First-principles data

1. sphalerite-type CdSe, ε$_{biax}$ = -3% in the (110) plane, all other strains zero: bond-order (force field) lowest optical-branch frequency at the BZ center (negative for an imaginary mode) 245.9 cm⁻¹
2. MnP-type PtGe (space group Pnma), +0.75% biaxial strain in the (100) plane: SevenNet-0 (machine-learned potential) lowest optical-branch frequency at the BZ center (negative for an imaginary mode) 13.07 cm⁻¹
3. ScZrCoZn (space group P4mm, tetragonal), under +3% shear between [001] and [100]: PET-OMat-S (machine-learned potential) E(ε) − E(0) 1.905 meV atom⁻¹, shear component of the stress tensor 1.182 GPa
4. Li$_{8}$SF$_{6}$ (space group R$\bar{3}$, rhombohedral): HSE06 ΔE$_{f}$ -2.66 eV atom⁻¹
5. LaAu$_{2}$Zn$_{2}$B (space group P4/mmm, tetragonal), using the LaRh$_{2}$Zn$_{2}$B cell parameters: PBEsol near-Fermi-level density of states (DOS, window half-width ≈ 0.2 eV) 0.535 states/eV per atom, Drude plasma energy ħω_p averaged over directions 4.108 eV, intraband plasma energy for polarisation parallel to the basal plane 4.689 eV, c-axis Drude plasma frequency 2.581 eV, (ρλ)_avg over directions 14.62 10⁻¹⁶ Ω m², resistivity–mean free path product in the basal plane 11.72 10⁻¹⁶ Ω m²
6. FrKI$_{2}$ (space group R$\bar{3}$m, rhombohedral): r2SCAN V/N 52.9 A^3/atom
7. CoPdNi$_{4}$ (space group F$\bar{4}$3m, cubic): PBEsol V/N 11.4 A^3/atom
8. CrSn$_{4}$ (space group Im$\bar{3}$m, cubic), using the CrAl$_{4}$ cell parameters: LAK near-Fermi-level density of states (DOS, window half-width ≈ 0.2 eV) 0.337 states/eV per atom, spin polarization near the Fermi level 18.57 %, max. atomic spin moment m$_{s}$ 2.124 μ_B
9. Ag$_{3}$AuAl$_{4}$ (space group I4mm, tetragonal): r2SCAN ΔE$_{f}$ -0.11 eV atom⁻¹
10. CaAgF$_{4}$ (space group I4/mcm, tetragonal): vdW-DF-cx (remark: doubtful: it includes the strain energy of another functional's geometry) ΔE$_{f}$ -2.58 eV atom⁻¹
11. Cd2Ge2P3Sb (space group C2): PET-OMat-S+D3(BJ) (machine-learned potential) ΔE$_{f}$ 0.00 eV atom⁻¹
12. Cd6HgS6Se (space group R3m): PET-OMat-S (machine-learned potential) bulk modulus B 51 GPa